amorphous Ga-Zn oxide (Ga:Zn = 2:1), Ga atom (bonded to 5 O; to 4 O without the defect; 3.13 Å from the defect) at an O vacancy (charge +2; the missing O was bonded to 2 Ga and 1 Zn; nearest metals Ga at 2.3 Å, Zn at 2.3 Å, Ga at 2.4 Å, Ga at 3.1 Å and Ga at 3.4 Å)
functional: r²SCAN
remark: not checked against measurements; a learned potential made the glass; without the cell's charged background, about 0.2 eV higher per unit of positive charge; with the core hole its sign may differ
initial-state Ga 1s core-level shift (CLS) from the mean Ga binding energy in the defect-free film: 0.64 eV
defect-induced initial-state shift in the Ga 1s binding energy of the same atom: 0.56 eV

H_i in a-Ga-Sn-O (Ga:Sn = 1:1), q = -1, hydroxyl with O–Ga = 1.83 Å and O–Sn = 2.11 Å, next O at 1.8 Å from H
functional: r²SCAN
remark: a learned potential made the glass; this method's wavenumbers just missed their lab check
O-H stretching vibration wavenumber without anharmonic correction: 3589 1/cm
d_O-H: 0.971 angstrom
Bader net charge on hydrogen: 0.64 e

gas-phase oxidative addition Rh(EtCp)(CO) + HF → RhH(EtCp)F(CO)
functional: ωB97X-D3(BJ)
d(F–H) of the broken bond in the product: 2.42 angstrom
F–H Mayer bond order in the product (broken bond): 0.00
Rh–F internuclear separation for the product's new bond: 1.98 angstrom
Mayer bond order between the newly bonded Rh and F atoms in the product: 0.65
Rh–H internuclear separation for the product's new bond: 1.54 angstrom
Mayer bond order between the newly bonded Rh and H atoms in the product: 0.86

low quartz (SiO2), H_i–C_Si, net spin moment: 0 μB for charge +1, 1 μB for charge 0, metastable defect configuration for charge +1
functional: r2SCAN + one-dimensional multiphonon theory with HSE06 coupling
remark: it has rearranged away from the named sites; one charge is never the lowest (negative U); one vibration describes it poorly; such values missed their lab check badly, and real capture can be far faster
direct non-radiative multiphonon capture cross-section for holes at room temperature, defect initially in charge state 0: 1.1e-18 cm²

In on Si's site near the interface of pseudomorphic Si0.75Ge0.25 on Si(001), 2.1 Å into the Si0.75Ge0.25 from interface 1, at a site bonded to 4 Si
functional: TASK
remark: one site in one model; shallow levels aren't counted
lowest-energy charge state over the entire Si0.75Ge0.25 bandgap: -1 e

cubic CoSi (P213, cubic), suspended (111)-oriented film, 0.76 nm in thickness,, 12-layer film with dissimilar terminations: Co on top, cut 0.71 Å above the Si layer below it, 3 N/nm² ordered on the top surface, at 300 K with current in the [1-21] direction
functional: r²SCAN
remark: not checked against measurements; magnetic here, unlike the bulk, perhaps spuriously; functionals differ widely on its moments
G_ball/W: 2.18 G₀/nm
area-normalized ballistic conductance: 0.223 ×10¹⁵ S/m²
per-area ballistic conductance ratio (G/A)/(G/A)_bulk: 3.35
electrical conductivity normalized to the bulk value for the same constant relaxation time: 4.12
majority-spin fraction of the ballistic conductance: 73 %
ballistic conductance ratio G/G_clean (same crystallographic direction): 1.23

indium gallium oxide (amorphous, 1 In per 5 Ga), O atom (bonded to 3 Ga; 2.98 Å from the defect) at an O vacancy holding one H (charge +1; as H on metal; the missing O was bonded to 3 Ga; nearest metals Ga at 2.0 Å, Ga at 2.1 Å, Ga at 2.2 Å, In at 3.5 Å and In at 3.7 Å)
functional: r²SCAN
remark: such values missed their lab check; a learned potential made the glass
¹⁷O quadrupolar coupling constant C_Q: 6.38 MHz
electric field gradient asymmetry parameter: 0.60

initially bare (110)-oriented rutile GeO2 after replacement of 0.9 × 10¹⁴ O atoms/cm² with 2 F per atom removed, 1.07 nm² slab cell
functional: r2SCAN+rVV10
remark: from a provisional projection; sensitive to the slab's thickness
bond-averaged F-Ge ICOHP for added F atoms with Ge coordination number 2: -4.32 eV
mean BO(F–Ge) by ICOBI, added F bonded to 2 Ge: 0.36

amorphous InGaZnO4, Zn atom (bonded to 4 O; 2.53 Å from the defect) at interstitial H (charge +1; as a hydroxyl; nearest metals Ga at 2.3 Å, In at 2.5 Å, Zn at 2.5 Å, In at 2.8 Å and In at 3.4 Å)
functional: HSE06 on r2SCAN geometries
remark: such values missed their lab check; a learned potential made the glass; includes a lasting rearrangement of the glass
⁶⁷Zn quadrupole coupling C_Q (eQV_zz/h): -13.8 MHz

amorphous mixed oxide of indium, gallium and zinc in the atomic proportions 1:3:2, Ga atom (neighbours O at 1.80, 1.85, 1.98 and 2.07 Å; nearest metal Ga at 2.73 Å; 4.94 Å from the defect) at an O vacancy (charge +1; the missing O was bonded to 3 Ga; nearest metals Ga at 2.1 Å, Ga at 2.5 Å, Ga at 2.6 Å, Zn at 2.7 Å and Ga at 3.5 Å)
functional: LAK on r2SCAN geometries
remark: not checked against measurements; a learned potential made the glass; the isotropic part lacks core polarization; this form is never the stable one in HSE06
isotropic ⁶⁹Ga hyperfine interaction A_iso: 446 MHz
smallest-magnitude principal value of the ⁶⁹Ga hyperfine tensor: 403 MHz
principal ⁶⁹Ga HFCC (middle in magnitude): 405 MHz
largest-magnitude ⁶⁹Ga A-tensor principal component: 530 MHz

the gas-phase protolysis MoH2Cp2 + (CH3)3CNH2 → MoH((CH3)3CNH)Cp2 + H2
functional: PW6B95-D3(BJ)//ωB97X-D3(BJ)
remark: the same calculation in ωB97M-V missed its lab check on activation energies
activation enthalpy ΔH‡ at 298 K for the singlet pathway from isolated reactants: 271.4 kJ mol⁻¹

Rh (Fm-3m), cleavage through a sheet of Os on Rh sites in the (111) plane, 4.0 Os per nm² or 1 per 4 primitive cells of the plane, neutral cell, cut between atomic planes 2.19 Å apart
functional: RPBE on rescaled r2SCAN geometries
remark: the same calculation in r2SCAN missed its lab check; may be of another magnetic state
change in relaxed work of separation per Os atom (bulk-to-surface segregation energy, negative if embrittling): 0.40 eV
relative change in relaxed work of separation with respect to the pure crystal: 6.8 %

2H-MoTe2 (P63/mmc) with Sb on 2.08% of the Te sites (5.4×10²⁰ cm⁻³), bulk layered crystal, periodic array of neutral dopants, at the undoped r2SCAN+rVV10 lattice, no spin-orbit coupling
functional: r2SCAN on r2SCAN+rVV10 geometries
remark: not checked against measurements
Fermi-surface spectral weight of the unfolded band: 55 %
antimony admixture in the band at the Fermi energy: 8.9 %
site-projected band weight at the Fermi surface (replaced atom, before doping): 0.6 %

bare, unpassivated (100) TiN, Si atom (in Br3Si; bonded to 3 Br, and to Ti of the surface) of reacted SiBr4 (split into Br3Si (on Ti) and Br (on Ti)), surface coverage 0.86 nm⁻²
functional: PBEsol ΔSCF on r2SCAN+rVV10 geometries
remark: its lab check passed, but had no case like this; other products may be lower
Si 2p3/2 binding energy (referenced to the Fermi level, calibrated to one measured line): 101.60 eV

O2 adsorbed on GaN(0001), with three Cl for every four top Ga atoms, coverage 0.95 per nm², intact
functional: ωB97M-V//r2SCAN+rVV10
remark: not checked against measurements; the slab has an unscreened polarization field
ΔE_ads (negative means binding): -0.11 eV

amorphous In-Ga-Zn oxide (In:Ga:Zn = 4:1:1), O atom (bonded to 3 In, 1 Ga and 1 Zn; to 3 In and 1 Ga without the defect; 2.65 Å from the defect) at an O vacancy holding two H (charge 0; as two H on metals; the missing O was bonded to 3 In and 1 Zn; nearest metals In at 2.2 Å, Zn at 2.2 Å, In at 2.3 Å, In at 2.5 Å and Ga at 3.2 Å)
functional: r²SCAN
remark: such values missed their lab check; a learned potential made the glass
¹⁷O quadrupolar coupling constant C_Q: -1.98 MHz
electric field gradient asymmetry parameter: 0.56

amorphous Ga-Zn oxide (Ga:Zn = 1:5), O atom (bonded to 3 Zn; to 4 Zn without the defect; 3.25 Å from the defect) at interstitial H (charge +1; as a hydroxyl; nearest metals Zn at 2.4 Å, Ga at 2.5 Å, Zn at 2.6 Å, Zn at 2.6 Å and Zn at 2.8 Å)
functional: r²SCAN
remark: not checked against measurements; a learned potential made the glass; includes a lasting rearrangement of the glass; without the cell's charged background, about 0.2 eV higher per unit of positive charge; with the core hole its sign may differ
initial-state O 1s core-level shift (CLS) from the mean O binding energy in the defect-free film: -0.86 eV
defect-induced initial-state shift in the O 1s binding energy of the same atom: -0.60 eV

the reaction N2O* → N2* + O* on Ru(0001) precovered with 1.9 (Cp) per nm², 1.59 nm² cell
functional: r2SCAN+rVV10//rev-vdW-DF2
remark: the same calculation in rev-vdW-DF2 missed its lab check on clean surfaces' barriers; the clean surface's value is doubtful; the clean surface's cell may differ in width
transition-state energy relative to that on the clean surface, both referenced to the gas phase: -0.11 eV

baddeleyite (ZrO2), V_O–Ta_Zr, charge 0, spin 1/2, on the O site with 4 Zr at a mean 2.21 Å, about C1 symmetry, nucleus: Zr with 6 O at 2.08 to 2.22 Å, 3.34 Å from the atom with the most spin
functional: r2SCAN on HSE06 geometries
remark: hardly checked against measurements for such a metal; the isotropic part is numerically unsure by about 3 MHz; the isotropic part lacks core polarization; in a test radical the isotropic part was over 25% off the all-electron value
⁹¹Zr isotropic hyperfine coupling constant: 16.3 MHz

wurtzite AlN (P63mc, hexagonal), Ca_Al–Ca_Al, charge +1, spin 3/2, about C1 symmetry, nucleus: Al with 4 N at 1.86 to 1.89 Å, 1.86 Å from the atom with the most spin
functional: DD-PBE0 on HSE06 geometries
remark: the ground state is unsure
aluminum-27 nuclear quadrupole coupling eQV_zz/h: 4.13 MHz
net spin within the atom's Voronoi cell: -0.003 electrons

pristine (110) facet of rutile-type TiO2, adsorbed product of the step H2O → OH* + H* (H2O dissociates at a bond to H), surface coverage 0.87 nm⁻²
functional: r2SCAN on r2SCAN+rVV10 geometries
remark: the product may have lower forms
change in vacuum level on adsorption (after minus before): -0.50 eV

atomic F on NbSi2(10-12), Si termination, precovered by 13.7 Si per nm², slab cell with a surface area of 1.53 nm²
functional: RPBE//rev-vdW-DF2
remark: the same calculation in rev-vdW-DF2 missed its lab check on clean surfaces; the surface itself rearranges; the layer has a lower arrangement that the search missed
binding energy to the surface (negative if bound): -5.09 eV
ΔΔE_ads vs. clean surface (positive = weaker binding): -0.45 eV

amorphous In-Ga-Zn oxide (In:Ga:Zn = 1:3:6), O atom (neighbours Zn at 1.88 Å (which has 3 O), Ga at 1.94 Å (4 O), Zn at 2.04 Å (4 O), Zn at 2.22 Å (4 O); 2.75 Å from the defect) at an O vacancy (charge +2; the missing O was bonded to 4 Zn; nearest metals Zn at 2.1 Å, Zn at 2.6 Å, Zn at 2.8 Å, Zn at 2.9 Å and Ga at 3.5 Å)
functional: r2SCAN ΔSCF
remark: not checked against measurements; a learned potential made the glass; without the cell's charged background, about 0.2 eV higher per unit of positive charge
O 1s core-level binding energy shift relative to the O average in the defect-free film: 0.91 eV

ferroelectric Pca2_1 ZrO2(111) film sandwiched between Ru(0001) electrodes under short-circuit conditions, 6 cation planes thick, hcp Ru strained to fit the film, abrupt single-domain model, polarization counted from cubic fluorite, with 1/2 O removed and 1/2 N added for each outermost cation at its top interface, polarized toward the top interface
functional: TASK on r2SCAN+rVV10 geometries
remark: the same calculation in HSE06 missed its lab check
conduction-band offset from the electrode Fermi level (P away from the interface): 1.92 eV
electron barrier Φe at the interface with positive bound polarization charge: 1.73 eV
hole barrier Φh at the interface with negative bound polarization charge: 3.17 eV
hole injection barrier at the electrode to which the polarization points: 3.35 eV

B4 ZnO, N_O–Ag_Zn, charge -1, spin 1/2, about C3v symmetry, nucleus: Ag with 1 N at 2.14 Å and 3 O at 2.25 to 2.26 Å, part of the defect, 2.14 Å from the atom with the most spin
functional: PBEsol on HSE06 geometries
remark: transition-metal guests' couplings missed their lab check; the orbital term is left out, and may be large
a_iso(¹⁰⁷Ag): -30.3 MHz
silver-107 anisotropic hyperfine interaction parameter b (with A∥ = a + 2b): -24.1 MHz

ferroelectric orthorhombic HfO2, point defect W_Hf, charge -2, spin 1, about C1 symmetry, nucleus: W with 6 O at 2.09 to 2.32 Å and 1 Hf at 2.88 Å, part of the defect and with the most spin
functional: DD-PBE0 on HSE06 geometries
remark: transition-metal guests' couplings missed their lab check; this charge is never the stable one; much of the isotropic part may be the PAW potential's error; the PAW potential made test molecules' isotropic parts too large; the electron may be partly the host's own; the orbital term is left out, and may be large; the isotropic part lacks core polarization
tungsten-183 isotropic HFCC: -164 MHz

orthorhombic TiSi (Pnma, orthorhombic), Sb hopping between interstitial positions, cell edges ordered b < c < a
functional: RPBE on r2SCAN geometries
remark: not checked against measurements
Em along [100]: 2.02 eV
Em (3D): 2.82 eV
solution energy at the highest saddle point, relative to bulk Sb: 7.61 eV
E_int − E_min, with E_int for the true interstitial and E_min for the lowest-energy form, on a host site: 2.23 eV
interstitial migration energy Em along a path that never takes a substitutional site: 0.60 eV

clean (100) surface of germanium with p(2×2) ordering of buckled dimers, O atom (bonded to C, and to Ge of the surface) of intact adsorbed acetone, surface coverage 0.78 nm⁻²
functional: r2SCAN+rVV10
internuclear distance of the oxygen-carbon bond: 1.42 angstrom
O–Ge bond length to the surface: 1.85 angstrom
perpendicular height above the outermost heavy atom of the adsorbate-free substrate: 1.2 angstrom

electron-impact fragmentation of Cr(CO)5(PH3) gas into the anion Cr(CO)5⁻ and the cation PH3⁺
functional: ωB97M-V//ωB97X-D3(BJ)
remark: not checked against measurements
0 K thermochemical threshold energy: 9.35 eV

indium zinc oxide (amorphous, 1 In per 5 Zn), O atom (bonded to 1 In and 3 Zn; 3.13 Å from the defect) at an O vacancy (charge 0; the missing O was bonded to 2 In and 2 Zn; nearest metals In at 1.7 Å, Zn at 1.9 Å, Zn at 2.1 Å, In at 2.9 Å and Zn at 3.2 Å)
functional: r²SCAN
remark: not checked against measurements; a learned potential made the glass; it may ionize in a larger cell; with the core hole its sign may differ
initial-state O 1s core-level shift (CLS) from the mean O binding energy in the defect-free film: 0.54 eV
defect-induced initial-state shift in the O 1s binding energy of the same atom: 0.22 eV

amorphous mixed oxide of indium, gallium and zinc in the atomic proportions 1:2:1, Ga atom (bonded to 4 O; 3.78 Å from the defect) at an O vacancy holding one H (charge +1; as H on metal; the missing O was bonded to 2 In, 1 Ga and 1 Zn; nearest metals Zn at 2.0 Å, In at 2.2 Å, In at 2.3 Å, Ga at 2.5 Å and In at 3.3 Å)
functional: LAK on r2SCAN geometries
remark: such values missed their lab check; a learned potential made the glass
NQCC C_Q for Ga-71: 13.4 MHz

bare, unpassivated (110) GaAs, surface Ga atom (bonded to 3 As, and to O of the adsorbate; 0.3 Å below the adsorbate-free surface's top heavy atom) beside the adsorbed product of the step MeOH → OMe* + H* (MeOH dissociates at a bond to H), surface coverage 0.74 nm⁻²
functional: PBEsol ΔSCF on r2SCAN+rVV10 geometries
remark: its lab check passed, but had no case like this; its calibration, in a metal, may not carry over; the product may have lower forms
Ga 2p3/2 core ionization energy (relative to the vacuum level of the surface with no adsorbate, calibrated using one experimental peak): 1121.46 eV